Relaxed structures from a DFT study of one H atom on free-standing monolayer h-BN with a six-atom hole (one ring) whose 6 rim atoms each carry one H

They can include metastable forms, forms that only their symmetry keeps from distorting, and reference structures, such as a clean host or a free molecule. Many lattices were held, and may come from another functional. Learned potentials proposed many of the starting structures, and made any amorphous part.

A sheet (33 B, 7 H and 33 N atoms, net moment 1 μB), relaxed in r2SCAN+rVV10:
73
Lattice="14.9898 0 0 -7.4949 12.9816 0 0 0 14" pbc="T T F"
H 1.69 0.976 6.123
N 3.755 0.716 7.02
B 2.476 1.43 7.011
B 4.997 1.437 7.042
H -0.002 1.94 7.013
N -0.002 2.946 7.027
N 2.497 2.895 7.021
N 4.99 2.882 7.048
B 1.246 3.622 7.033
B 3.743 3.61 7.043
N -4.945 11.508 7.02
H -5.816 12.011 7.006
B -3.736 12.251 7.029
N 6.246 0.719 7.062
N 8.739 0.721 7.098
N 11.236 0.727 7.114
H 13.497 0.861 7.101
B 7.491 1.44 7.081
B 9.983 1.444 7.104
B 12.46 1.458 7.1
N 7.489 2.883 7.084
N 9.986 2.885 7.1
N 12.481 2.883 7.083
B -1.253 3.613 7.063
B 6.242 3.604 7.072
B 8.737 3.605 7.095
B 11.232 3.609 7.094
N 6.241 5.045 7.083
N 8.738 5.046 7.096
N 11.236 5.048 7.095
N -1.257 5.055 7.079
N 1.247 5.061 7.059
N 3.745 5.051 7.063
B -2.504 5.771 7.091
B -0.005 5.774 7.076
B 2.496 5.775 7.071
B 4.992 5.769 7.081
B 7.49 5.765 7.092
B 9.988 5.767 7.096
N -2.502 7.211 7.094
N -0.004 7.214 7.091
N 2.495 7.213 7.092
N 4.993 7.209 7.097
N 7.491 7.206 7.096
N 9.989 7.207 7.092
B -3.75 7.929 7.088
B -1.252 7.932 7.092
B 1.245 7.934 7.096
B 3.743 7.931 7.101
B 6.242 7.925 7.1
B 8.741 7.924 7.089
N -3.746 9.367 7.073
N -1.25 9.372 7.089
N 1.245 9.374 7.104
N 3.741 9.369 7.113
N 6.248 9.369 7.107
N 8.737 9.368 7.077
B -4.993 10.091 7.056
B -2.498 10.091 7.072
B -0.002 10.094 7.095
B 2.494 10.095 7.112
B 4.988 10.092 7.118
B 7.493 10.063 7.091
H 7.493 11.26 7.09
N -2.489 11.532 7.055
N -0.001 11.537 7.09
N 2.489 11.538 7.114
N 4.942 11.509 7.133
H 5.813 12.011 7.138
B -1.247 12.257 7.069
B 1.245 12.259 7.101
B 3.738 12.257 7.122
H 1.675 0.968 7.877

A sheet (33 B, 7 H and 33 N atoms, net moment 1 μB), relaxed in r2SCAN+rVV10:
73
Lattice="14.9898 0 0 -7.4949 12.9816 0 0 0 14" pbc="T T F"
N 3.767 0.738 6.021
H 1.508 0.872 5.982
B 2.544 1.47 6.004
B 5.021 1.455 6.035
H 0.019 1.944 6.015
N 0.015 2.95 6.039
N 2.522 2.895 6.02
N 5.016 2.897 6.029
N 7.511 2.891 6.048
B 1.264 3.621 6.043
B 3.77 3.622 6.035
B 6.264 3.617 6.04
N -4.933 11.521 6.047
H -5.803 12.027 6.025
B -3.727 12.267 6.047
N 6.265 0.728 6.063
N 8.761 0.72 6.111
B 7.514 1.446 6.071
B 10.011 1.435 6.116
N 10.009 2.88 6.077
N 12.501 2.877 6.105
B -1.237 3.613 6.079
B 8.759 3.609 6.058
B 11.252 3.607 6.086
N 11.249 5.05 6.079
N -1.245 5.056 6.095
N 1.263 5.062 6.083
N 3.763 5.063 6.065
N 6.258 5.061 6.05
N 8.753 5.055 6.056
B -2.492 5.774 6.097
B 0.007 5.774 6.107
B 2.509 5.782 6.099
B 5.009 5.785 6.074
B 7.505 5.782 6.061
B 10.002 5.775 6.071
N -2.495 7.215 6.113
N 0.002 7.214 6.145
N 5.003 7.228 6.116
N 7.497 7.229 6.083
N 9.997 7.218 6.082
B -3.741 7.938 6.1
B -1.246 7.936 6.138
B 8.749 7.943 6.091
B 6.247 7.954 6.122
N -3.74 9.377 6.099
N -1.247 9.377 6.145
N 8.741 9.389 6.113
B -4.985 10.105 6.086
B -2.492 10.101 6.109
N -2.48 11.546 6.084
B -1.234 12.265 6.097
N 11.27 0.705 6.185
H 13.523 0.841 6.195
B 12.486 1.448 6.167
N 2.503 7.22 6.155
B 1.249 7.934 6.182
B 3.749 7.944 6.178
N 1.241 9.372 6.236
N 6.245 9.409 6.191
B 0 10.097 6.181
B 7.497 10.09 6.175
H 7.489 11.292 6.204
N 0.009 11.54 6.153
B 1.258 12.257 6.175
N 3.738 9.381 6.276
B 2.484 10.09 6.289
B 4.974 10.117 6.274
N 2.498 11.53 6.272
B 3.754 12.231 6.269
H 5.785 11.995 6.829
N 4.91 11.49 6.961
H 4.79 11.424 8.018

A sheet (33 B, 7 H and 33 N atoms, net moment 1 μB), relaxed in r2SCAN+rVV10:
73
Lattice="14.9898 0 0 -7.4949 12.9816 0 0 0 14" pbc="T T F"
H 1.491 0.861 6.084
H 13.497 0.86 6.108
B 2.526 1.459 6.132
H -0.002 1.939 6.122
N -0.001 2.945 6.131
N 2.504 2.884 6.149
B -1.252 3.614 6.15
B 1.249 3.614 6.146
N 3.749 0.728 6.168
N 6.247 0.722 6.204
N 8.74 0.722 6.215
N 11.238 0.728 6.192
B 5.002 1.446 6.191
B 7.493 1.443 6.214
B 9.985 1.446 6.206
B 12.461 1.459 6.152
N 4.998 2.886 6.197
N 7.493 2.885 6.221
N 9.988 2.886 6.206
N 12.482 2.884 6.159
B 3.752 3.61 6.183
B 6.247 3.607 6.216
B 8.74 3.607 6.219
B 11.234 3.61 6.189
N 3.748 5.05 6.199
N 6.245 5.048 6.226
N 8.742 5.048 6.226
N 11.239 5.05 6.199
N -1.254 5.055 6.168
N 1.251 5.055 6.166
B -2.501 5.772 6.189
B -0.002 5.772 6.173
B 2.498 5.772 6.19
B 4.996 5.769 6.219
B 7.493 5.767 6.231
B 9.991 5.769 6.217
N -2.5 7.212 6.199
N -0.002 7.213 6.189
N 2.496 7.212 6.205
N 4.995 7.209 6.228
N 7.493 7.208 6.233
N 9.992 7.209 6.221
B -3.747 7.931 6.21
B -1.25 7.933 6.196
B 1.247 7.933 6.201
B 3.744 7.931 6.22
B 6.244 7.925 6.232
B 8.743 7.925 6.226
N -3.745 9.369 6.207
N -1.249 9.375 6.202
N 1.246 9.374 6.21
N 3.742 9.369 6.224
N 6.248 9.369 6.226
N 8.738 9.369 6.215
B -4.992 10.092 6.205
B -2.498 10.095 6.201
B -0.002 10.096 6.205
B 2.494 10.095 6.218
B 4.989 10.092 6.227
B 7.493 10.062 6.207
H 7.493 11.259 6.18
N -4.946 11.509 6.195
N -2.492 11.539 6.194
N -0.002 11.539 6.207
N 2.489 11.538 6.216
N 4.943 11.509 6.228
H -5.817 12.013 6.193
H 5.814 12.013 6.227
B -3.742 12.257 6.184
B -1.248 12.26 6.201
B 1.245 12.26 6.212
B 3.739 12.257 6.212
H -0.005 0.007 7.916
